gaseous dmae⁺, singlet, rearranged, cation of: 2-dimethylaminoethoxyl radical | ωB97X-D3(BJ) | shortest C–N distance 1.494 angstrom | shortest C–O distance 1.204 angstrom